Calculated properties

monoclinic zirconium oxide, Ta–vacancy complex (Ta_Zr–Vac_O), charge 0, spin 1/2, on the O site with 4 Zr at a mean 2.21 Å, about C1 symmetry, nucleus: Zr with 7 O at 2.04 to 2.27 Å, 3.58 Å from the atom with the most spin; r²SCAN on HSE06 geometries; net spin within the atom's Voronoi cell: 0.006 electrons
RhF₆ on Zn-precovered Rh(111) (15.9 Zn/nm²), 1.01 nm² cell; rev-vdW-DF2 (remark: this method missed its lab check on clean surfaces; it may split as it lands; it binds differently on the clean surface); change in adsorbate binding energy from the clean surface (positive = weakened, negative = strengthened): -1.15 eV
the aqueous cleavage of the Si-O bond of SiF-O at a corner of the cube Si8O12, whose other corners bear H (a cluster model of SiO2) by HF, 3 further explicit waters, etchant at 1 mol/L, associative path; ωB97M-V/SMD//B3LYP-D4 (remark: this method missed its lab check); relative free energy of the product complex (PC) at 25 °C, with the sum of the isolated reactants set to zero: 25.7 kJ mol⁻¹
C (Fd-3m), B on C's site next to Sn on C's site, in its lowest form at each charge; DD-r²SCAN; defect relaxation volume in charge state +1 at EF = E_VBM: 16.7 Å^3; ΔV_rel (q = +1, EF = EC): 17.5 Å^3; linear strain dependence of the formation energy under in-plane biaxial tension on (001), defect charge +1, Fermi level pinned at the valence band edge: -871 meV/%; strain derivative of the defect formation energy for uniaxial stress along [110] (tensile strain positive), charge state +1, EF at the VBM, minimum over defect orientations: -503 meV/%; maximum strain derivative of the defect formation energy over orientations, uniaxial tension along [110], charge state +1, Fermi level at the VBM: -360 meV/%
TiO2 (I41/amd), anatase structure, in shear on (001) along [010], other stresses relaxed; GGA-PBEsol; true shear stress at a shear strain of 1.4%: 0.65 GPa; true shear stress at a shear strain of 3.5%: 1.63 GPa; true shear stress at a shear strain of 7%: 3.09 GPa; true shear stress at a shear strain of 10.5%: 4.23 GPa; true shear stress at a shear strain of 14%: 4.84 GPa; true shear stress at a shear strain of 17.5%: 5.33 GPa
bare TiN(100) surface, one impact of a neutral 5 eV F atom, incident along the normal, on a line that passes 1.08 Å from N at the top and 1.12 Å from Ti 0.2 Å below the top, slab at 0 K, depths below the host's highest atom, negative above it; r²SCAN molecular dynamics (remark: the total energy wasn't well conserved; one trajectory, not a mean); change in potential energy ΔU at t = 1 fs: -2.98 eV; change in potential energy ΔU at t = 7.9 fs: -3.68 eV; change in potential energy ΔU at t = 14.7 fs: -3.47 eV; change in potential energy ΔU at t = 23.2 fs: 1.96 eV; change in potential energy ΔU at t = 26.2 fs: 0.60 eV; change in potential energy ΔU at t = 39 fs: -0.58 eV
single Nb adatom on hydroxylated monoclinic HfO2(-111), with 2.3 terminal OH and 2.3 bridging OH per nm², unreacted with the surface; rev-vdW-DF2 (remark: the same calculation in r2SCAN+rVV10 missed its lab check; the program warned about an electronic state); atomic binding energy to the surface, referenced to the atom in vacuum (positive if bound): 2.99 eV
amorphous In-Zn-O with In:Zn = 5:1, Zn atom (neighbours O at 1.96, 1.96, 1.96 and 2.03 Å; nearest metal In at 3.07 Å; 2.4 Å from the defect) at interstitial H (charge +1; as a hydroxyl; nearest metals Zn at 2.4 Å, In at 2.6 Å, In at 2.7 Å, In at 2.8 Å and Zn at 2.8 Å); r²SCAN ΔSCF (remark: not checked against measurements; a learned potential made the glass; without the cell's charged background, about 0.2 eV higher per unit of positive charge); Zn 2p XPS binding energy shift vs. the mean over Zn atoms in the defect-free film: 0.26 eV
4H-silicon carbide, Ti–C complex (Ti_Si–Cᵢ), in its lowest form at each charge; HSE (remark: not checked against measurements); ΔEf (q = 0) at a hydrostatic volume change ΔV/V0 = -1.5%: 333 meV; ΔEf (q = 0) at a hydrostatic volume change ΔV/V0 = +1.5%: -325 meV; formation energy at -2% (001) biaxial strain relative to the unstrained crystal, q = 0: 1085 meV; formation energy at +2% (001) biaxial strain relative to the unstrained crystal, q = 0: -1068 meV; formation energy at -1% strain under [100] uniaxial stress relative to the unstrained crystal, charge state 0, energetically most favourable orientation: 113 meV; formation energy at +1% strain under [100] uniaxial stress relative to the unstrained crystal, charge state 0, energetically most favourable orientation: -270 meV
near-interface O vacancy in polar-face SiO₂/4H-SiC interface model 3, 1.9 Å into the amorphous SiO2 from interface 1, the Si face, (0001), of 4H-SiC against SiO2, total charge 0, reaction: Si-Si + H2 → Si-H + H-Si; HISS (remark: one path at one site in one model; the reactants have a lower arrangement; not checked against measurements); ETS − EIS: 1.92 eV; ΔE_rxn: -1.02 eV
hydroxylated α-cristobalite SiO₂(101) (single silanols, 4.9 OH/nm²), band of the rock of CH3 bonded to Al (the higher in wavenumber of 2 such; 3 modes per cell) at the reacting site after the step O-SiMe3* + [AlMe2(OiPr)]2 → O-Al2Me3(OiPr)2* + SiMe4 (earlier: SiMe3(NMe2) binds at O-H and loses NMe2 as HNMe2), 1.6 nm² cell; rev-vdW-DF2 (remark: not checked against measurements; the product may have lower forms; less sure, as it couples to atoms that were held); IIR per cell (E ⊥ surface): 100 km/mol
the aqueous reaction HCl + Zn(OH)(SeH)(H2O)2 → ZnCl(OH)(H2O)2 + SeH2, undissociated molecules at 1 mol/L in pure water, no explicit solvent; DLPNO-CCSD(T)/CBS//B3LYP-D4 plus ωB97M-V/SMD solvation (remark: checked against only a few measurements); ΔG at 25 °C: -40.6 kJ mol⁻¹